Simulation summary

Formula  Space group  System  Theory  Remark  Result
Ca-doped, O-deficient Pca2_1 Hf$_{0.5}$Zr$_{0.5}$O$_{2}$ with Ca on 3.12% of cation sites and O vacancies on 1.56% (charge-compensating) plus 1.56% (uncompensated) of the O sites  -  stress-free, one quasi-random Zr16Hf15CaO62 cell, lowest unconstrained path found for polarization reversal in 32 formula units  r2SCAN+rVV10  not checked against measurements; the saddle is unconfirmed; a path that begins at a vacancy wasn't tried  energy barrier for polarization reversal 43.3 meV per formula unit
the gas-phase dissociative ionization e⁻ + Hf(O)H → HfH⁺ + O + 2 e⁻  -  -  PBE0-D3(BJ)//ωB97X-D3(BJ)  not checked against measurements  thermodynamic threshold energy at 0 K 14.57 eV
HCl + holey h-BN system (one molecule on a free-standing single layer, six atoms of one ring removed, 6 rim atoms bearing one H apiece)  -  -  r2SCAN+rVV10  r2SCAN+rVV10 missed its lab check on the few such cases measured  transition-state energy E$_{TS}$ for crossing the membrane, relative to the free gas 1.81 eV; adsorption energy at the physisorption minimum (negative for binding) -0.256 eV; activation energy for permeation from the physisorbed state 2.07 eV
otherwise H-saturated 2×1 Si$_{0.25}$Ge$_{0.75}$(001) surface  -  band of the symmetric Si-H stretch of SiH3 bonded to Si (2 modes per cell) at the reacting site after the step Si2H6(g) → SiH3* + SiH3* (at the two atoms of one dimer (bare Si and bare Si)), 2.5 nm² cell  r2SCAN+rVV10  the product may have lower forms  average bond length for the stretching mode 1.486 Å; k$_{∥}$ (Cartesian, interatomic, along the bond) 16.5 eV/Å²
gas-phase reaction NiCl2(py) → NiCl2 + pyridine  -  py: pyridine  a collision-limit estimate on r2SCAN-D4//PBE0-D3(BJ)  not checked against measurements  upper-limit estimate of log10(k$_{∞}$ / s⁻¹) at T = 200 °C 2.6; upper-limit estimate of log10(k$_{∞}$ / s⁻¹) at T = 300 °C 5.2; upper-limit estimate of log10(k$_{∞}$ / s⁻¹) at T = 400 °C 7.0
PdSi  Pnma  interstitial Pd  DFT (r2SCAN)  not checked against measurements  effective E$_{f}$ of the defect in stoichiometric material at 300 °C 2.09 eV
gas-phase DI process e⁻ + Fe(CO)$_{3}$(N$_{2}$) → 2e⁻ + Fe(CO)$_{3}$⁺ + N$_{2}$  -  -  ωB97M-V//ωB97X-D3(BJ)  not checked against measurements; far from the other functionals  thermodynamic threshold energy at 0 K 7.21 eV
amorphous SiO2 with 4.1 OH per nm²  -  reaction O-H* + Ru(EtCp)2 → O-Ru(EtCp)* + EtCpH (Ru(EtCp)2 = bis(ethylcyclopentadienyl)ruthenium) at a full inhibitor layer of (diethylamino)trimethylsilane (bound by SiMe3(NEt2) + H* → SiC3H9* + C4H11N; 2.8 per nm²), less one molecule per cell,, 1.45 nm² cell  HSE06-D3(BJ)//r2SCAN+rVV10  not checked against measurements; one patch of a glass that a learned potential made; the slab has a lower form  transition-state energy relative to the separated reactants 1.75 eV; activation energy E$_{a}$ referenced to the adsorbed state 2.67 eV; ΔE$_{rxn}$ (separated reactants → adsorbed products) 1.01 eV; reaction energy from the separated reactants to the separated products 2.01 eV
ligand exchange [Ce(H2O)8]³⁺ + F⁻ → [CeF(H2O)7]²⁺ + H2O in water  -  -  r2SCAN-D4/SMD//B3LYP-D4 with no outer waters  the same calculation in ωB97M-V/SMD missed its lab check; the method's mean absolute error on like measurements is 8.8 log units; Ce's f orbital was held fixed, which can move it by several kJ/mol  binding constant expressed as log10 K at 25 °C 20.3
amorphous InGaZnO$_{4}$ with a low mass density of 4.75 g cm⁻³  -  O atom (bonded to 2 In and 1 Zn; 3.26 Å from the defect) at an O vacancy (charge 0; the missing O was bonded to 3 In; nearest metals In at 1.9 Å, In at 2.1 Å, In at 2.4 Å, Ga at 3.3 Å and Ga at 3.6 Å)  HSE06 on r2SCAN geometries  such values missed their lab check; a learned potential made the glass  ¹⁷O quadrupole coupling C_Q (eQV_zz/h) 5.99 MHz
amorphous multicomponent oxide with In, Ga and Zn cations in a mole ratio of 5:1:6  -  O atom (bonded to 1 In and 3 Zn; 2.81 Å from the defect) at interstitial H (charge -1; as H on metal; nearest metals Zn at 1.9 Å, In at 2.0 Å, In at 2.2 Å, Zn at 3.2 Å and Ga at 3.3 Å)  LAK on r2SCAN geometries  such values missed their lab check; a learned potential made the glass; usually not the lowest form at this charge; the sign means little, as η is near 1  ¹⁷O quadrupole coupling C_Q (eQV_zz/h) 1.85 MHz
acac(ads) + HCOOH(ads) → Hacac(ads) + HCOO(ads) on Mo(110)  -  Hacac: acetylacetone (enol), acac: acetylacetonate  RPBE//rev-vdW-DF2  -  transition-state energy relative to the separately adsorbed reactants 0.62 eV
amorphous multicomponent oxide with In, Ga and Zn cations in a mole ratio of 3:1:1  -  98 O atoms, defect-free, quenched sample 1  DFT (r2SCAN)  not checked against measurements; a learned potential made the glass  rms deviation of per-atom initial-state O 1s shifts from their mean 0.34 eV; minimum initial-state O 1s binding energy shift relative to the mean -0.79 eV; highest initial-state O 1s binding energy minus the mean for the same atoms 0.86 eV
the reaction CoCp(CO)2* → Co(CO)2* + (Cp)* on Si-terminated CoSi2(111)  -  -  rev-vdW-DF2  this method missed its lab check; DFT didn't follow the whole path  energy barrier for the surface reaction from the adsorbed initial state 0.69 eV; energy of the activated complex relative to the reactant in the gas phase -0.64 eV
amorphous Zr2Al2O7  -  reaction Al-O + HF → Al-F + H-O of one molecule with one Al-O bond, at one 1.84 Å bond picked for a low transition state, with the attacked Al bonded to 5 O, and the leaving O to 2 Al and 1 Zr at angles of 99° and 106° to the bond, before the molecule comes  r2SCAN+rVV10  a learned potential made the glass  net Bader charge of the aluminum atom under attack 2.51 e; Bader charge of the leaving oxygen -1.54 e
Ru_2 supported on non-terminated Si(100) with a p(2×2) buckled-dimer structure  -  lowest form found, including any reaction with the surface  DFT (PBEsol)  the same calculation in r2SCAN+rVV10 missed its lab check; it reacts with the surface, and a lower structure may well be missing  island binding energy per atom with respect to well-separated adatoms (> 0 if bound) 0.77 eV; excess energy per atom relative to the bulk metal 0.89 eV; binding energy per atom relative to free atoms (positive = bound) 6.88 eV
clean C54-TiSi$_{2}$(001)  -  MoO2Cl2 adsorbed on a full inhibitor layer of pyridine (bound by pyridine → C5H4N* + H*; 3.8 per nm²), 1.57 nm² cell  transition-state theory on r2SCAN+rVV10  not checked against measurements; it binds more strongly between the inhibitors; the adsorbed precursor is ionized, so this holds only at about one per cell; the slab has a lower form; with estimated vibrations  Arrhenius desorption activation energy of the intact molecule at 400 °C 1.21 eV; log₁₀ of the Arrhenius prefactor for desorption of the intact molecule, in s⁻¹, at 400 °C 16.4; log10 of the molecular desorption rate constant in s⁻¹ at 250 °C 4.8; log10 of the molecular desorption rate constant in s⁻¹ at 400 °C 7.4; log10 of the molecular desorption rate constant in s⁻¹ at 550 °C 9.0
amorphous gallium zinc oxide (Ga:Zn = 2:1 in atomic ratio) with interstitial oxygen  -  at a site where it rests at charge 0 as a peroxide ion, with O bonded to Zn at 1.94 Å, Ga at 2.20 Å, and O bonded to Ga at 1.90 Å, Zn at 2.00 Å, Fermi level at the conduction band minimum, against ½O2  DD-PBE0  a learned potential made the glass; not checked against measurements, and a related check on crystals missed; a single hole may be bound too weakly; one site in one model  formation energy of the defect in the -1 charge state -0.31 eV
bond scission CH$_{3}$CH$_{2}$OH(a) → CH$_{3}$CHOH(a) + H(a) on Ru(0001) with an ethylbenzene adlayer of 1.3 molecules/nm²  -  1.59 nm² cell, PhEt: ethylbenzene  rev-vdW-DF2  this method missed its lab check on clean surfaces' barriers; the clean surface's cell may differ in width  E$_{TS}$(covered) − E$_{TS}$(clean), both relative to the gas phase 0.29 eV
N$_{2}$O adsorbed on θ-TaN(0001) terminated by a complete layer of NH at the sites of the next N  -  coverage 1.12 per nm², reacted: split into N2 (unbound) and O (on Ta), 1 N-O bond opened  vdW-DF2  not checked against measurements; an idealized termination; other products may be lower  adsorption energy of the reacted state relative to the gas-phase molecule (negative if exothermic) -4.26 eV
amorphous Al$_{2}$O$_{3}$ with 7.2 OH/nm²  -  reaction Si(nPr)Cl3 → SiC3H7Cl2* + Cl* (Si(nPr)Cl3 = trichloro(propyl)silane), 1.11 nm² cell  optB88-vdW//r2SCAN+rVV10  r2SCAN+rVV10 missed its lab check on barriers; includes a surface proton's move; one patch of a glass that a learned potential made; the slab has a lower form  activation energy E$_{a}$ referenced to the adsorbed state 0.40 eV
ordered Hf$_{0.5}$Zr$_{0.5}$O$_{2}$  #65  W in an interstitial position  DD-RSH-CAM  -  shortest W–O bond length, q = +6 1.86 Å; shortest W–O bond length, q = +5 1.88 Å; shortest W–O bond length, q = +4 2.00 Å; shortest W–O bond length, q = +3 2.02 Å; shortest W–O bond length, q = +2 2.06 Å; shortest W–O bond length, q = +1 2.13 Å
gaseous Al(EtCp)Me⁺  -  singlet, cation of: (ethylcyclopentadienyl)(methyl)aluminium  ωB97X-D3(BJ)  -  ZPE correction 4.863 eV
bixbyite In$_{2}$O$_{3}$  -  P-on-O substitution, charge +1, atom: P with 1 O at 1.70 Å and 3 In at 2.34 to 2.53 Å, part of the defect  r2SCAN ΔSCF  such values missed their lab check, which had only other elements  P 2p core-level shift with respect to P_In in the +2 charge state -4.70 eV; P 2p BE shift due to initial-state effects, relative to the P-on-In defect at q = +2 -3.56 eV; final-state screening term in ΔE$_{B}$(P 2p) relative to P_In(q = +2) -1.14 eV
dissociative electron ionisation of an isolated HCHO molecule giving neutral CH$_{2}$, O⁺ and 2 outgoing electrons  -  -  B2GP-PLYP-D3(BJ)//ωB97X-D3(BJ)  not checked against measurements  thermodynamic threshold energy at 0 K 21.20 eV
amorphous In-Ga-Zn oxide (In:Ga:Zn = 1:2:1)  -  O atom (of a hydroxyl; neighbours Ga at 1.92 Å (which has 4 O), Ga at 1.99 Å (5 O); H at 0.981 Å; 0.98 Å from the defect) at interstitial H (charge +1; as a hydroxyl; nearest metals Ga at 2.4 Å, Ga at 2.4 Å, Ga at 2.7 Å, Ga at 2.8 Å and Ga at 3.2 Å)  DFT (r2SCAN)  not checked against measurements; a learned potential made the glass; includes a lasting rearrangement of the glass; without the cell's charged background, about 0.2 eV higher per unit of positive charge; with the core hole its sign may differ  initial-state chemical shift of the O 1s binding energy from its mean in the defect-free film 0.61 eV; O 1s binding energy shift in the initial-state approximation, relative to the same atom without the defect 0.64 eV
gas-phase reaction LaCp3(PMe3) → LaCp3 + PMe3  -  -  a collision-limit estimate on r2SCAN-D4//PBE0-D3(BJ)  not checked against measurements  upper-limit estimate of log10(k$_{∞}$ / s⁻¹) at T = 200 °C 9.4; upper-limit estimate of log10(k$_{∞}$ / s⁻¹) at T = 300 °C 11.0; upper-limit estimate of log10(k$_{∞}$ / s⁻¹) at T = 400 °C 12.2
MoOI4 adsorbed on Si-terminated Mo5Si3(110)  -  -  rev-vdW-DF2  some starts fell apart, so it may be short-lived  nearest surface Si distance from adsorbate Mo 2.52 Å; shortest Mo_ads–Mo_surf distance 3.17 Å; nearest surface Mo distance from adsorbate I 2.76 Å; nearest surface Si distance from adsorbate I 2.73 Å; nearest surface Si distance from adsorbate O 1.65 Å; d$_{max}$(Mo-I) within the adsorbate 2.97 Å
the reaction Sc(CH3NC(CH3)NCH2)(Me-amd)* → Sc(Me-amd)* + CH3NC(CH3)NCH2* on Al/Sc-terminated Al3Sc(111)  -  Me-amd: N,N'-dimethylacetamidinate  RPBE//rev-vdW-DF2  -  energy barrier for the surface reaction from the adsorbed initial state 1.40 eV
amorphous In-Ga-Zn oxide (In:Ga:Zn = 2:1:2)  -  Zn atom (bonded to 4 O; 3.77 Å from the defect) at an O vacancy (charge 0; the missing O was bonded to 3 In and 1 Ga; nearest metals Ga at 1.6 Å, In at 1.9 Å, In at 2.4 Å, In at 2.4 Å and Ga at 3.5 Å)  LAK on r2SCAN geometries  such values missed their lab check; a learned potential made the glass  ⁶⁷Zn NQCC (C_Q) 18.8 MHz
TaF$_{5}$* + Si* -> TaF$_{4}$* + SiF* step on the Si-terminated TaSi$_{2}$(10$\bar{1}$2) slab  -  -  r2SCAN+rVV10//rev-vdW-DF2  this method puts whole depositions too far uphill  reaction energy E$_{rxn}$, non-interacting separate adsorbates -0.69 eV
CH3F adsorbed on hydroxylated monoclinic HfO2(-111), with 2.3 terminal OH and 2.3 bridging OH per nm²  -  coverage 0.76 per nm², intact  r2SCAN+rVV10  -  net atoms-in-molecules (Bader) charge on the adsorbate 0.00 e; shift in the local vacuum level above the surface upon adsorption -0.36 eV